First-principles data

[DFT (LDA)] tetragonal (P42/nmc) phase of HfO2 doped with Cd on 3.12% of cation sites, with 1.56% of the O sites vacant for charge compensation, fully relaxed, single Hf31CdO63 SQS (remark: the same calculation in r2SCAN+rVV10 missed its lab check; the cell is held, and may deform if free; linear only in small fields; functionals disagree widely): mean strain-clamped static permittivity, electronic plus ionic = 59.9, lowest principal static κ at fixed strain = 19.5, intermediate principal clamped static permittivity ε^S = 74.4, largest principal static εr at constant strain = 85.8
[r²SCAN+rVV10] single Nb atom on freestanding 1T-PtS2 monolayer with one S vacancy in the top S layer, adsorption minimum, atom coming from beneath the sheet: QB(Nb) = 1.33 e, Hirshfeld spin population of Nb, N↑ − N↓ = 2.06 μ_B, total magnetization = 3 μ_B, shortest Nb–S distance d_min = 2.35 Å, shortest Nb–Pt distance d_min = 2.71 Å
[harmonic transition-state theory on RPBE//rev-vdW-DF2] CHCO* → CH* + CO* on Ru(10-11): decadic logarithm of the forward rate coefficient in s⁻¹ at 200 °C = 11.7, decadic logarithm of the forward rate coefficient in s⁻¹ at 300 °C = 12.1, decadic logarithm of the forward rate coefficient in s⁻¹ at 400 °C = 12.3, log10 of the reverse rate constant in s⁻¹ at 300 °C, per site at unit coverages = -1.1
[DFT-r2SCAN] bare, step-free CsCl-type IrAl(111) surface with Al as the terminating layer, p(1×1) cell (remark: not checked against measurements): interband share of electron reflection = 0.00
[LAK on r²SCAN geometries] InN in P6_3mc, 90° 1/3⟨1-100⟩ partial dislocation on the basal plane, Burgers vector 1/3⟨1-100⟩, line along ⟨11-20⟩, glide plane (0001), core structure: glide set, with the double-period reconstruction, dipole array with cores 17 Å apart (remark: the same calculation in HSE06 missed its lab check; the cell has little or no gap, so it may not be converged; bands overlap or are partly filled): energy of the highest occupied state above the bulk valence band maximum, taken over both cores, for a bulk band gap of 0.23 eV = 1.03 eV, E_LUMO − E_VBM(bulk), lowest over both cores (bulk Eg = 0.23 eV) = 1.03 eV
[ωB97M-V//ωB97X-D3(BJ)] gaseous SbH, name: antimony monohydride: energy change on structural relaxation of the cation after vertical ionization = 0.00 eV, anion relaxation energy (E_relaxed − E_neutral geometry) = 0.00 eV
[DFT-PBEsol] polar orthorhombic (Pca21) Hf0.5Zr0.5O2 with La on 6.25% of the cation sites and compensating vacancies on 1.56% of the O sites, (001) film at -1% biaxial strain, one quasi-random Hf15Zr15La2O63 cell, uniform polarization reversal with the polar and spacer layers swapping roles (remark: the same calculation in r2SCAN+rVV10 missed its lab check; real films switch at far lower fields): intrinsic Ec from the steepest slope of the path (forward) = 11.1 MV/cm, backward intrinsic coercive field (maximum-slope estimate from the switching path) = 4.6 MV/cm
[r²SCAN+rVV10] Si(100)-(2×1)-H with singly H-terminated dimer atoms, reaction Si-H* + SiMe3Cl → Si-Cl* + SiHMe3 (ligand's swap with surface hydrogen), 1.18 nm² surface cell (remark: not checked against measurements): adsorption energy before reaction, E(adsorbed) − E(separated) = -0.29 eV, overall reaction energy, from separated reactants to separated products = 0.23 eV, energy change from separated reactants to products still adsorbed on the surface = -0.04 eV, desorption energy of the volatile product = 0.27 eV
[LAK on r²SCAN geometries] low-density a-InGaZnO4 (ρ = 4.75 g/cm³), O atom (bonded to 1 In, 1 Ga and 1 Zn; to 2 In, 1 Ga and 1 Zn without the defect; 2.39 Å from the defect) at an O vacancy (charge +2; the missing O was bonded to 1 In, 1 Ga and 2 Zn; nearest metals Zn at 2.0 Å, Ga at 2.1 Å, Zn at 2.1 Å, In at 2.9 Å and Zn at 3.1 Å) (remark: such values missed their lab check; a learned potential made the glass): ¹⁷O quadrupolar coupling constant C_Q = 5.08 MHz
[ωB97M-V/SMD//B3LYP-D4] aqueous cleavage of the Al-O bond of Al(OH)2(H2O)-OSi(OH)3 (a cluster model of a silicate of Al) by acid hydrolysis with H3O⁺, 1 M etchant, +3 explicit H2O, hydrolytic cleavage (remark: this method missed its lab check; the change with temperature is unreliable; the metal has fewer neighbors than in many solids, so may react far more easily than its film; the metal may hold too few waters; ωB97M-V's barriers on metals are below measured ones; forms with a further bridge, which can be much lower, were left out): ΔG‡ at 80 °C (maximum rise in G from the reactants or any prior minimum) = 39.3 kJ/mol, log₁₀(k_TST/s⁻¹) per bond (80 °C, [etchant] = 1 M) = 7.1, ΔG‡ at 160 °C (maximum rise in G from the reactants or any prior minimum) = 50.9 kJ/mol, log₁₀(k_TST/s⁻¹) per bond (160 °C, [etchant] = 1 M) = 6.8
[a collision-limit estimate on PBE0-D3(BJ)] gas-phase reaction NbCl4I → NbCl4 + I (remark: not checked against measurements): upper-bound log10 k(p→∞) at 200 °C, with k in s⁻¹ = 1.0, upper-bound log10 k(p→∞) at 300 °C, with k in s⁻¹ = 3.7, upper-bound log10 k(p→∞) at 400 °C, with k in s⁻¹ = 5.6
[ωB97X-D3(BJ)] the gas-phase abstraction RhCl3 + CH3 → RhCl2 + CH3Cl (remark: a ground state's spin is unsure): entropy of reaction at 298 K and 1 bar = -3.9 J/(mol K), reaction zero-point energy change ΔE_ZPE = 17.9 kJ/mol
[RPA+rSE@PBEsol//r²SCAN+rVV10] SiCl4 adsorbed on fluorinated monoclinic ZrO2(-111), with 18.0 F per nm², coverage 0.75 per nm², intact (remark: not checked against measurements; the surface is metastable, as it has a lower form): adsorption energy (negative if bound) = -0.43 eV
[rev-vdW-DF2] the reaction MoO2(acac)* → MoO(acac)* + O* on Mo(321), acac: acetylacetonate (remark: this method missed its lab check): activation energy (Ea) relative to the adsorbed reactant state = 0.28 eV
[r²SCAN+rVV10] perovskite SrTiO3 with 1 Zn for Ti and 1 O vacancy in 8 formula units, lowest arrangement found, stress-free, space group P1, pseudocubic axes a ≤ b ≤ c (remark: this method missed its lab check; the cell is polar, so this may be a frozen ferroelectric's response; its symmetry isn't settled; omits the quantum motion that keeps real SrTiO3 non-polar): soft-mode frequency ωs in the a direction = 93 cm-1, soft-mode frequency along the b axis = 73 cm-1, frequency of the c-polarised soft phonon = 18 cm-1, fraction of the a-axis ionic permittivity due to the soft mode = 0.61, soft-mode fraction of the ionic dielectric constant along b = 0.30, soft-mode fraction of the ionic dielectric tensor component ε_ion,cc = 0.38
[PBEsol on rescaled r²SCAN geometries] Rh in Fm-3m, free-standing 1.75 nm thick (110) film, 13 atomic layers (remark: this method missed its lab check on elements' work functions): work function = 4.77 eV